Computed values

With r²SCAN, we obtain for an O atom (bonded to 1 In and 2 Ga; 2.61 Å from the defect) at an O vacancy holding one H (charge -1; as H on metal; the missing O was bonded to 2 In and 2 Ga; nearest metals In at 1.8 Å, Ga at 2.0 Å, In at 2.1 Å, Ga at 2.5 Å and Ga at 3.7 Å) in amorphous InGaO_x (In/Ga = 1/2) (remark: such values missed their lab check; a learned potential made the glass; metals trap two of the electrons, and in HSE06 such forms are almost never as stable as charge +1) a quadrupole coupling C_Q of ¹⁷O of 5.48 MHz and a field-gradient asymmetry η of 0.57.
Calculations on an O atom (of a hydroxyl; neighbours Zn at 2.09 Å (which has 5 O), In at 2.15 Å (5 O), In at 2.16 Å (5 O); H at 0.995 Å; 0.99 Å from the defect) at interstitial H (charge -1; as a hydroxyl; nearest metals Zn at 2.2 Å, Zn at 2.5 Å, Zn at 2.6 Å, In at 2.8 Å and In at 2.9 Å) in amorphous InZnO_x (In/Zn = 1/2) with HSE06 on r²SCAN geometries (remark: such values missed their lab check; a learned potential made the glass; it may ionize in a larger cell; metals trap two of the electrons, and in HSE06 such forms are almost never as stable as charge +1) yield a quadrupole coupling C_Q of ¹⁷O of -5.12 MHz and a field-gradient asymmetry η of 0.12.
With HSE06 on r²SCAN geometries, we obtain for an O atom (bonded to 2 Ga and 2 Zn; to 3 Ga and 1 Zn without the defect; 2.79 Å from the defect) at interstitial H (charge -1; as a hydroxyl; nearest metals Zn at 2.4 Å, Ga at 2.5 Å, In at 2.6 Å, Zn at 2.7 Å and Zn at 2.7 Å) in amorphous indium gallium zinc oxide with an atomic ratio of In:Ga:Zn = 1:4:1 (remark: such values missed their lab check; a learned potential made the glass; it may ionize in a larger cell; metals trap two of the electrons, and in HSE06 such forms are almost never as stable as charge +1) a quadrupole coupling C_Q of ¹⁷O of -4.48 MHz.
Calculations on an O atom (bonded to 2 Ga and 2 Zn at 1.88 to 2.12 Å) in amorphous Ga-Zn oxide (Ga:Zn = 1:1) (defect-free, quenched sample 4) with LAK on r²SCAN geometries (remark: such values missed their lab check; a learned potential made the glass) yield a quadrupole coupling C_Q of ¹⁷O of 3.40 MHz.